Simulation summary

| compound | case | method | remark | result |
|---|---|---|---|---|
| an extra N atom in amorphous WSi2 | in one cell, at the highest saddle of the easiest endless path, with nearby atoms Si 1.75, Si 1.77, W 1.98 Å away, without zero-point energy | PBEsol on rescaled r²SCAN geometries | not checked against measurements; for H in metallic glasses such barriers are mostly above the measured ones; a learned potential made the glass | activation energy for permeation per atom relative to N$_{2}$ gas 1.19 eV; diffusion energy barrier 2.23 eV |
| dissociation of CO$_{2}$* into CO* and O* on the Si-terminated (112) surface of tetragonal MoSi$_{2}$ precovered with 12.1 O atoms/nm² | slab area 1.24 × 10⁻¹⁴ cm² per cell | harmonic transition-state theory on rev-vdW-DF2 | this method missed its lab check on clean surfaces' barriers; the layer has a lower arrangement that the search missed; the barrier may be too high, as the path starts above the reactants' lowest state; the surface itself rearranges; the layer rearranges into a higher form than its reference, and a lower one may exist; may include a further rebuilding of the surface | log10 γ (reaction probability per gas-phase collision with the surface, no blocking by the layer, 300 °C) -8.5 |
| complexation equilibrium [Zn(H$_{2}$O)$_{6}$]²⁺ + C$_{3}$H$_{6}$NO$_{2}$⁻ ⇌ [Zn(C$_{3}$H$_{6}$NO$_{2}$)(H$_{2}$O)$_{4}$]⁺ + 2 H$_{2}$O in water | ligand, in any protonation state: β-alaninate | ωB97M-V/C-PCM//B3LYP-D4 with no outer waters | the same calculation in ωB97M-V/SMD missed its lab check | common logarithm of the equilibrium binding constant at 25 °C 16.6 |
| reactant adduct in the vapor-phase ligand-exchange step MoO$_{2}$Cl$_{2}$ + Al(CH$_{3}$)$_{3}$ → MoO$_{2}$(CH$_{3}$)Cl + Al(CH$_{3}$)$_{2}$Cl | S = 0 | r²SCAN-D4//ωB97X-D3(BJ) | not checked against measurements | enthalpy relative to the separated reactants at 298 K -44.0 kJ/mol |
| gaseous TeMe(vinyl)⁻ | doublet, in loosely held pieces, anion of: methyl(vinyl)tellurium | ωB97X-D3(BJ) | the ion is at best metastable | Hirshfeld charge q(Te) -0.60 e; Te Hirshfeld spin population 0.00 |
| gaseous Al2(C4H7O3)2(Me)4 (C4H7O3 has SMILES COC(=O)C(C)[O-]) | from the crystal with space group P21/c, 2 formula units per primitive cell, hypothetical packing copied from the Ga analogue | rev-vdW-DF2 | - | electric dipole moment 0.00 D; lowest harmonic wavenumber 27 cm-1; average Al–O bond length 1.917 Å; average Al–C bond length 1.979 Å |
| unsupported (100) nanosheet comprising 6 cationic layers of orthorhombic Pca21-HfO$_{2}$ | polar axis [001], bare (1×2) slab, 2 Al on Hf sites and 1 oxygen vacancy per 51 Å², dopants in the topmost cation layer | r²SCAN+rVV10 | not checked against measurements; the doped film is only metastable; the k-mesh can miss a band edge | ionization energy (IE) on the side nearer the dopant atoms 7.99 eV; IE (face away from the dopants) 7.54 eV; χ (dopant-side surface) 3.83 eV; E$_{EA}$ at the face opposite the dopant side 3.37 eV; theoretical bandgap (counting any surface states) 4.17 eV |
| gaseous HfCp(OMe)⁻ | doublet, anion of: (cyclopentadienyl)(methoxo)hafnium | ωB97X-D3(BJ) | - | shortest central atom–ligand distance d(Hf–C) 2.486 Å; longest centre–ligand distance r$_{max}$(Hf–C) 2.621 Å; R_Hf–O 1.944 Å; ∠(Cp_cent–Hf–O) 177 deg |